We ran hybrid DFT (HSE06) on the (Li_Ga + F_O) complex in monoclinic gallium sesquioxide (charge +2, spin 3/2, on the Ga site with 4 O at a mean 1.84 Å and the O site with 4 Ga at a mean 2.01 Å, about Cs symmetry, nucleus: Ga with 6 O at 1.93 to 2.06 Å, 4.4 Å from the atom with the most spin, mean of 2 alike) (remark: the ground state is unsure; the isotropic part lacks core polarization) and found that its principal value of A(⁶⁹Ga) closest to zero is -18.1 MHz, its intermediate-magnitude principal value of the ⁶⁹Ga hyperfine tensor is -18.5 MHz and its gallium-69 hyperfine parameter along the principal axis of strongest coupling is -18.9 MHz. When P63mc ZnO containing 2.6×10²¹ cm⁻³ of Mo_Zn substitutional defects (6.25% of Zn sites) (neutral dopants repeated periodically, r2SCAN lattice constants of the undoped host, site symmetry m (Cs), SOC neglected) is calculated with LAK on r2SCAN geometries (remark: not checked against measurements; another form is close in energy, and other methods may prefer it), the average position of the lowest minority-spin Mo d state in the conduction band above E_VBM is 3.97 eV, the bottom edge of the lowest Mo d level (minority spin) in the CB relative to the VBM is 3.69 eV, the top of the lowest spin-minority Mo d-derived band in the CB, measured from the VBM is 4.19 eV, the fractional occupation of the lowest minority-spin Mo d level in the CB is 0.0 % and the PDOS weight on Mo of the lowest minority-spin Mo-d conduction-band level is 69 %. When MoF5 adsorbed on Si-terminated Mo3Si(110) precovered with 17.7 Mo per nm² (1.35 nm² cell) is calculated with optB88-vdW//rev-vdW-DF2 (remark: the same calculation in rev-vdW-DF2 missed its lab check on clean surfaces; an adsorbed state may be short-lived; it may split as it lands), the adsorption energy E_ads (negative = bound) is -5.84 eV. When one impact of a neutral 25 eV Ar atom on clean Si(100)-p(2×2) with buckled dimers (incidence at 55° to the normal, projectile path 0.80 Å from Si at the surface top and 1.31 Å from Si 1.4 Å under the surface top, 0 K slab, depths from the highest atom of the host, negative above it) is calculated with r2SCAN molecular dynamics (remark: one trajectory, not a mean), the total kinetic energy of the slab atoms after 1.2 fs is 0.00 eV, the total kinetic energy of the slab atoms after 7.1 fs is 0.00 eV, the total kinetic energy of the slab atoms after 13.1 fs is 0.02 eV, the total kinetic energy of the slab atoms after 19.2 fs is 0.25 eV, the total kinetic energy of the slab atoms after 26 fs is 3.56 eV and the total kinetic energy of the slab atoms after 34.2 fs is 10.62 eV. When monoclinic (P21/c) ZrO2 with Y on 3.12% of the cation sites, Gd on 3.12% of the cation sites and compensating vacancies on 1.56% of the O sites (stress-free, one quasi-random Zr30YGdO63 cell) is calculated with r2SCAN+rVV10, the effective CN of Y is 6.8, the average bond length lav of Y is 2.275 Å, the effective CN of Zr is 6.6, the average bond length lav of Zr is 2.139 Å, the effective CN of Gd is 6.8 and the average bond length lav of Gd is 2.293 Å. We ran DD-PBE0 on H_i in a-In2O3 (remark: a learned potential made the glass; not checked against measurements; in r2SCAN it would probably ionise first at some sites; a larger cell would probably lower r2SCAN's barrier at some sites) and found that its standard deviation over sites of the lowest single-hop migration barrier for H moving between metal atoms, charge state -1 is 0.35 eV. We ran r2SCAN+rVV10 on Ta(NtBu)(NEt2)3 adsorbed on bare TiN(111), ending in Ti (coverage 0.68 per nm², reacted: split into TaC16H38N4 (on Ti) and H (on Ti), 2 C-H bonds opened and 1 Ta-H bond formed) (remark: this method missed its lab check; the slab's magnetism is unchecked; the slab's magnetism is probably much exaggerated; other products may be lower) and found that its reactive chemisorption energy, gas-phase reference (negative = exothermic) is -6.41 eV. We ran DD-PBE0 on r2SCAN geometries on an excess K atom in non-crystalline Sc2O3 (charge q = +1, EF − E_VBM = Eg/2, mean of the per-cell minimum-energy sites) (remark: not checked against measurements; a learned potential made the glass) and found that its E_sol (ref. free K atom) is -1.44 eV. When the aqueous cleavage of the Si-H bond of SiF3-H by acid hydrolysis with H3O⁺ (3 further explicit waters, etchant at 1 mol/L, associative path) is calculated with r2SCAN-D4/SMD//B3LYP-D4 (remark: this method missed its lab check; probably too high, as the hydronium must stay beside the bond), the Gibbs energy change ΔG for forming the prereaction complex from the separated reactants at 25 °C is 33.4 kJ/mol, the Gibbs energy of the first transition state relative to the separated reactants (2 Si-O bonds form and H transfer, 25 °C) is 84.6 kJ/mol, the Gibbs energy of the addition intermediate at 25 °C measured from the isolated reactants is 61.2 kJ/mol, the free energy of the Si–H cleavage/H-transfer transition state TS2 at 25 °C relative to the reactants at infinite separation is 88.3 kJ/mol and the ΔG of the product complex vs. separated reactants (25 °C) is -50.6 kJ/mol. We ran harmonic transition-state theory on rev-vdW-DF2 on the reaction RhCl3* → RhCl2* + Cl* on Rh(111) precovered with 11.9 H per nm² (1.01 nm² cell) (remark: this method missed its lab check on clean surfaces' barriers; may be too fast, as any rise to the separated fragments isn't counted) and found that its log10 of the forward rate constant in s⁻¹ at 200 °C is 9.8, its log10 of the forward rate constant in s⁻¹ at 300 °C is 10.3, its log10 of the forward rate constant in s⁻¹ at 400 °C is 10.7 and its log10 of the probability of reaction per impinging gas molecule at 300 °C, provided the layer does not block it is 0.0. When an ordered monolayer of the carboxylic acid C11H5F17O2 (R-COOH → RCOO* + ½ H2, R = 1H,1H,2H,2H-perfluorodecyl) on bare θ-TaN(0001), ending in Ta (packing density 3.36 molecules/nm², 1 per supercell) is calculated with optB88-vdW on rev-vdW-DF2 geometries (remark: not checked against measurements; noisy by about 0.05 eV), the work function of the bare surface is 5.26 eV. When an O atom (bonded to 3 Zn; 2.98 Å from the defect) at an O vacancy holding one H (charge -1; as H on metal; the missing O was bonded to 5 Zn; nearest metals Zn at 2.0 Å, Zn at 2.0 Å, Zn at 2.2 Å, Zn at 2.4 Å and Zn at 2.5 Å) in a-GaZnO (Ga:Zn = 1:5) is calculated with HSE06 on r2SCAN geometries (remark: such values missed their lab check; a learned potential made the glass; it may ionize in a larger cell; metals trap two of the electrons, and in HSE06 such forms are almost never as stable as charge +1), the ¹⁷O quadrupolar coupling constant C_Q is 3.52 MHz.